Calculated properties

Formula	Space group	System	Theory	Remark	Surface formation energy [J/m2]
Zn14Cd7Mg14GeSe34	#8	(100) surface	r2SCAN meta-GGA	may be polar	0.64
NaSiSe2	P-1	(1-21) surface	r2SCAN+rVV10	-	0.39
Ba16PbPt7O24	Amm2	(021) surface	r2SCAN meta-GGA	may be polar	0.75
barium aluminum niobate	#225	(110) surface, another cut	r2SCAN meta-GGA	may be polar	3.28